surface step Ir(cyclo[CH2CHCHCHCHCH])(C5H4Et)* → Ir(C5H4Et)* + cyclo[CH2CHCHCHCHCH]* on Ir(100); rev-vdW-DF2; Ir-C bond length in the transition state (breaking bond): 2.98 angstrom; imaginary frequency of the transition state (magnitude, rigid slab): 113 cm-1; q_ads(TS), net Bader charge: -0.38 e; E_ZPE(TS) − E_ZPE(IS): -0.10 eV